Calculated properties

derived from AMSET without the carriers' screening of phonons (r2SCAN's bands fitted to HSE06's, with spin-orbit coupling), and from the phonons' Boltzmann equation (r2SCAN) gives Nb4MgSe8 [F-43m] (temperature: 300) a peak figure of merit with holes at 600 K for the lattice scaled from 300 K of 0.13.

derived from AMSET without the carriers' screening of phonons (r2SCAN's bands fitted to HSE06's, with spin-orbit coupling), and from the phonons' Boltzmann equation (r2SCAN) gives In6S7 [P21/m] a peak figure of merit with holes at 600 K for the lattice scaled from 300 K of 0.21.

derived from AMSET without the carriers' screening of phonons (r2SCAN's bands fitted to HSE06's, with spin-orbit coupling), and from the phonons' Boltzmann equation (r2SCAN+rVV10) predicts that Zn3MgSb4 [Pc] (temperature: 300) has a peak figure of merit with holes at 600 K for the lattice scaled from 300 K of 0.9.

derived from AMSET without the carriers' screening of phonons (r2SCAN's bands fitted to HSE06's, with spin-orbit coupling), and from the phonons' Boltzmann equation (r2SCAN+rVV10) gives CeBa3Se7 [Imm2] a peak figure of merit with holes at 600 K for the lattice scaled from 300 K of 0.13.